Simulation summary

low-cristobalite SiO₂(101) (single-silanol coverage: 4.9 nm⁻²), band of the O-H stretch of weakly hydrogen-bonded OH bonded to Si (one mode per cell) at the reacting site after the step Zn-O-H* + Hf(NMe2)4 → Zn-O-Hf(NMe2)3* + HNMe2 (earlier: ZnMe2 binds at O-H and loses Me as CH4, then H2O replaces the grafted group's Me with OH, releasing CH4), 1.6 nm² cell
functional: r²SCAN+rVV10
remark: not checked against measurements; the product may have lower forms
IR intensity per cell with the field normal to the surface: 17 km/mol